At the DFT-LDA level, Nd-doped polar orthorhombic ZrO₂ (Pca2₁) with Nd on 6.25% of cation sites and charge-compensating vacancies on 1.56% of O sites ((111) film, -2% biaxial strain, one Zr₃₀Nd₂O₆₃ SQS) (remark: not checked against measurements) shows a mean optical permittivity of 5.43.
At the HSE06 hybrid DFT level, substitutional N on an O site near the amorphous HfO₂/amorphous InGa₃Zn₂O₈ interface (2.3 Å into the amorphous InGa3Zn2O8 from interface 1, at a site bonded to 2 Ga + 1 In, Fermi level at the VBM of amorphous InGa3Zn2O8, against N2 molecules and O2 molecules) (remark: one site in one model; includes a wider rearrangement of the stack; not converged with the cell's size; its depth differs with its charge; not checked against measurements) shows a formation energy (charge +5) of -5.95 eV and a formation energy (charge +4) of -4.95 eV.
According to HSE06 hybrid DFT, Ga on Sb's site in zinc-blende GaSb [F-43m] (in its lowest form at each charge) (remark: not checked against measurements) has a change in formation energy at a hydrostatic volume change of -1.5% (charge -1, Fermi level at the valence band top) of -42 meV, a change in formation energy at a hydrostatic volume change of +1.5% (charge -1, Fermi level at the valence band top) of 36 meV, a change in formation energy at -2% biaxial strain in the (001) plane in the most favourable orientation (charge -1, Fermi level at the valence band top) of -218 meV, a change in formation energy at +2% biaxial strain in the (001) plane in the most favourable orientation (charge -1, Fermi level at the valence band top) of -152 meV, a change in formation energy at -1% strain under uniaxial stress along [110] in the most favourable orientation (charge -1, Fermi level at the valence band top) of -118 meV and a change in formation energy at +1% strain under uniaxial stress along [110] in the most favourable orientation (charge -1, Fermi level at the valence band top) of -39 meV.
At the optB88-vdW//rev-vdW-DF2 level, SiH₄ on Si-terminated TaSi₂(10-12) with a preadsorbed CH₃O density of 7.9 × 10¹⁴ cm⁻² (cell cross-section 1.53 nm^2) (remark: the same calculation in rev-vdW-DF2 missed its lab check on clean surfaces; the surface itself rearranges; the layer rearranges into a lower form than its reference; an adsorbed state may be short-lived; it may split as it lands; the layer has a lower arrangement that the search missed; the search may have missed a lower arrangement of the layer; may include a further rebuilding of the surface; the clean surface was searched harder than the layer; it binds differently on the clean surface) shows a change in adsorption energy from the clean surface (positive if weaker) of 0.37 eV.
At the harmonic transition-state theory on r²SCAN+rVV10//rev-vdW-DF2 level, (CH₃)₂NNH₂* dissociation to N(CH₃)₂* + NH₂* on Mo(110) with 2.3 acac/nm² preadsorbed (1.75 nm² cell, acac: acetylacetonate) (remark: the same calculation in rev-vdW-DF2 missed its lab check on clean surfaces' barriers; the layer has a lower arrangement that the search missed; any barrier to entering the layer is left out; may be too fast, as any rise to the separated fragments isn't counted) shows a log10 of the reaction probability per collision from the gas (300 °C, if the layer doesn't block it) of 0.0.
According to r²SCAN-D4//ωB97X-D3(BJ), the gas-phase dissociative ionization e⁻ + LaH(tBu)2 → La(tBu)2⁺ + H + 2 e⁻ (remark: not checked against measurements) has a thermochemical threshold energy at 0 K of 7.34 eV.
At the RPBE on rescaled r²SCAN geometries level, a freestanding 1.84 nm (100) film of tetragonal niobium phosphide NbP [I4₁md] (11-layer slab at 300 K, current in the [010] direction) (remark: not checked against measurements; functionals differ widely on its moments; very sensitive to the Fermi level; another spin state competes) shows a ballistic conductance per width of 4.15 G₀/nm, a ballistic conductance per cross-sectional area of 0.174 ×10¹⁵ S/m², a ratio to the bulk's ballistic conductance per area of 2.80 and a ratio to the bulk's conductivity (at the same constant relaxation time) of 1.47.
According to rev-vdW-DF2, the band of the symmetric C-H stretch of CH3 bonded to N (one mode per cell) at the reacting site after the step SiMe3(NMe2) → SiMe3* + NMe2* on bare (0001) surface of β-Si₃N₄ (supercell cross-section 1.5 nm²) (remark: not checked against measurements; the product may have lower forms) has an infrared intensity (per cell, field normal to the surface) of 41 km/mol.
At the r2SCAN meta-GGA level, a Zn atom (bonded to 4 O at 1.89 to 2.20 Å) in amorphous mixed oxide of indium, gallium and zinc in the atomic proportions 2:1:3 (defect-free, melt-quenched sample 4) (remark: such values missed their lab check; a learned potential made the glass) shows a quadrupole coupling C_Q of ⁶⁷Zn of 28.6 MHz and a field-gradient asymmetry η of 0.89.
At the HSE06 on r²SCAN geometries level, interstitial S at the perfect screw dislocation in cubic Si [Fd-3m] (Burgers vector 1/2⟨110⟩, line along ⟨110⟩, core structure: glide set, reconstructed with a double period, one defect per 15.4 Å of line) (remark: the same calculation in r2SCAN missed its lab check) shows a binding energy to the dislocation (positive if they attract, charge 0) of 2.91 eV.
At the PBEsol ΔSCF on r²SCAN+rVV10 geometries level, an N atom (bonded to H and 2 Si, and to La of the surface) of intact adsorbed SiMe3(NHSiMe3) on clean h-La₂O₃(0001) surface (adsorption density 0.83 nm⁻²) (remark: not checked against measurements; a little less sure, as it converged slowly) shows a core-level N 1s binding-energy shift (relative to N bonded to H and 2 Si in gaseous SiMe3(NHSiMe3)) of -0.46 eV.
According to r²SCAN+rVV10, the antipolar Pbca phase of Hf₀.₅Zr₀.₅O₂ with Al and P substituted on 6.25% and 6.25% of the cation sites, respectively (zero stress, one Hf₁₄Zr₁₄Al₂P₂O₆₄ special quasirandom structure (SQS)) has a volume per cation site of 32.91 Å³.
At the harmonic transition-state theory on rev-vdW-DF2 level, the reaction SiH3N(CH3)2* → SiH2N(CH3)2* + H* on Si-terminated IrSi(011) (axes b < a < c) precovered with 2.5 CH2CHCH2 per nm² (cell cross-section 1.57 nm^2) (remark: this method missed its lab check on clean surfaces' barriers; the layer rearranges into a higher form than its reference, and a lower one may exist; any barrier to entering the layer is left out; may be too fast, as any rise to the separated fragments isn't counted) shows a log10 of the reaction probability per collision from the gas (300 °C, if the layer doesn't block it) of -4.3.
At the r2SCAN meta-GGA level, an In atom (bonded to 5 O; 3.08 Å from the defect) at an O vacancy holding one H (charge -1; as H on metal; the missing O was bonded to 3 In; nearest metals In at 1.8 Å, In at 2.1 Å, In at 2.4 Å, In at 3.4 Å and In at 3.6 Å) in amorphous ternary oxide containing indium and zinc in a mole ratio of 5 to 1 (remark: such values missed their lab check, which had only other elements; a learned potential made the glass; it may ionize in a larger cell; metals trap two of the electrons, and in HSE06 such forms are almost never as stable as charge +1) shows a quadrupole coupling C_Q of ¹¹⁵In of -155 MHz and a field-gradient asymmetry η of 0.68.
At the PBEsol ΔSCF on r²SCAN geometries level, the (Hᵢ–Re(Mo)) defect complex in 2H-MoS₂ [P6₃/mmc] (2H polytype, at the measured lattice, charge 0, atom: Re with 6 S at 2.33 to 2.87 Å, part of the defect) (remark: such values missed their lab check, which had only other elements; the frozen core may make Re's shifts too large) shows a core-level Re 4f binding-energy shift (relative to Re on Mo's site at charge +1) of -1.28 eV.
At the PBEsol ΔSCF on r²SCAN+rVV10 geometries level, a W atom (in Cl3W; bonded to 3 Cl, and to 4 Rh of the surface) of the adsorbed product of the step WCl4* → WCl3* + Cl* (earlier: WCl5 dissociates at its bond to Cl) on bare Rh(111) (coverage 1.01 per nm²) (remark: not checked against measurements; the product may have lower forms; less sure for a transition metal in a compound) shows a core-level W 4f7/2 binding-energy shift (relative to W bonded to 6 F in gaseous WF6, after adding the adsorbate-free surface's work function) of -7.59 eV.
At the r²SCAN+rVV10 level, the band of the O-H stretch of OH bonded to Hf and Si (one mode per cell) at the reacting site after the step O-HfBr3* + H2O → O-HfBr2(OH)* + HBr (earlier: HfBr4 binds at O-H and loses Br as HBr) on α-cristobalite SiO₂(101) with a single-silanol density of 4.9 nm⁻² (supercell cross-section 1.6 nm²) (remark: such values missed their lab check in r2SCAN+rVV10; the product may have lower forms) shows a harmonic wavenumber of 3745 cm-1, an anharmonic wavenumber (Morse estimate) of 3556 cm-1 and a harmonic wavenumber with D in place of H of 2726 cm-1.
At the RPBE//rev-vdW-DF2 level, *WO₂(C₂H₅)Cl + *H → *WO₂Cl + *C₂H₆ on W(110) (remark: this method puts whole depositions too far uphill) shows a reaction energy (each species adsorbed separately) of 0.18 eV.
According to r²SCAN molecular dynamics, a recoiling Te atom in Sb2Te3 (tetradymite structure, bonded to 3 Sb, 140-atom cell at 0 K, at r2SCAN+rVV10's lattice, kicked about 3° off the line of one of its bonds, towards that neighbour, 3° from pointing at a bonded neighbour, 53° from the c axis, on a line that passes 0.2 Å from the Sb atom 3.0 Å ahead, one trajectory after a recoil of 35.7 eV) (remark: may depend on the cell's size, as an interstitial ended nearer an image of its vacancy; a replacement chain ran right across the periodic cell, so a large crystal's damage may differ) has a number of vacant Sb sites left of 0.00, a number of vacant Te sites left of 1, a number of atoms left out of place (interstitial, shifted or on another element's site) of 5, a number of atoms that took a like atom's site of 1 and a final distance of the struck atom from its site of 1.0 Å.
According to rev-vdW-DF2, TSA adsorbed on bare Ti(0001) (coverage 0.84 per nm², reacted: split into Si3NH3 (on Ti) and 6 × H (on Ti), 6 Si-H bonds opened) (remark: the same calculation in r2SCAN+rVV10 missed its lab check; the program warned about an electronic state) has a reactive adsorption energy from the gas (negative if exothermic) of -9.76 eV.
At the DFT (PBEsol) level, diffusive transport of copper along the Σ3[1-10](112) symmetric tilt GB in iridium (fcc) (remark: the same calculation in r2SCAN missed its lab check) shows a migration barrier of the pair of substitutional Cu and a vacancy on Ir sites (along [1-10]) of 1.68 eV, a migration barrier of the pair of substitutional Cu and a vacancy on Ir sites (along [11-1]) of 1.69 eV and a migration barrier of the Cu interstitial or interstitialcy (along [1-10]) of 1.30 eV.
According to binary-encounter-Bethe (BEB) theory on G0W0 levels//ωB97X-D3(BJ), gaseous GeMe3(OiPr) (name: isopropoxytrimethylgermane) (remark: this method missed its lab check) has a peak total electron-impact ionization cross section of 23.8 Å².
At the transition-state theory on r²SCAN+rVV10 level, a Ga monomer on Cu(100) (remark: this method missed its lab check on barriers; the prefactor is assumed, and may be tenfold off) shows a rate per path of exchange with a surface atom (25 °C) of 0.15 s⁻¹, a rate per path of exchange with a surface atom (100 °C) of 74 s⁻¹, a rate per path of exchange with a surface atom (250 °C) of 90000 s⁻¹ and a rate per path of exchange with a surface atom (400 °C) of 4.6e+06 s⁻¹.
At the ωB97M-V/SMD//B3LYP-D4 level, the third transition state in the aqueous cleavage of the Si-O bond of Si(OH)2-O in the ring Si(OH)2O(SiH2O)3 (a cluster model of SiO2) by two HF (3 further explicit waters, etchant at 1 mol/L, its parts already together, associative path; at this point: Si-O breaks and 4 H transfers) shows a Si-O Wiberg bond order (bond to the leaving group) of 0.43, an intrinsic atomic orbital charge on the central Si of 1.91 e and an intrinsic atomic orbital charge on the leaving O of -0.94 e.